Simulation summary

[r2SCAN+rVV10] LiF(100), ligand transfer F* + AlCl2(CH3) → Cl* + AlFCl(CH3), which hands Cl to a top Li atom (originally bonded to 5 F), A = 1.18 nm² per surface cell: Cl-Li distance at the transition state (a bond that the reaction forms) = 2.42 Å, Al-F distance at the transition state (a bond that the reaction forms) = 1.81 Å, Al-Cl distance at the transition state (a bond that the reaction breaks) = 2.57 Å, F-Li distance at the transition state (a bond that the reaction breaks, shortest of 5) = 1.81 Å, F-Li distance at the transition state (a bond that the reaction breaks, longest of 5) = 3.23 Å, lower bound on the transition state's imaginary frequency = 48 cm-1